Calculated properties

Q: What does DFT (LDA) give for a (11-20) film of Sc2InS (about 9 Å thick (on the ordered crystal's own axes))?
A: The density of states within about 0.2 eV of the Fermi energy is 0.784 states/eV per atom.

Task: estimate the DFT (r2SCAN) result for MgZr2Ir3 (space group P4/mmm).
Answer: V/N 17.0 Å³/atom

Q: What does SG4 give for the (100) surface plane of CuSn2 (space group Pnma) (10.7 Å thick film) (remark: doubtful: it includes the strain energy of another functional's geometry)?
A: The specific surface energy is 0.77 J/m².

Q: What does DD-r2SCANH give for α-PbO2-type germanium oxide?
A: The onset of the high-absorption region (α ≥ 10/μm) is 6.891 eV, the optical reflectivity at a wavelength of 589 nm is 9.205 %, the real part of the complex refractive index at 589 nm is 1.871, the Im(ñ) at 589 nm is 0.000, the real part of the complex refractive index at 193 nm is 2.080 and the Im(ñ) at 193 nm is 0.129.
When GeO2 (amorphous) is measured, the refractive index is 1.607 (at 589 nm).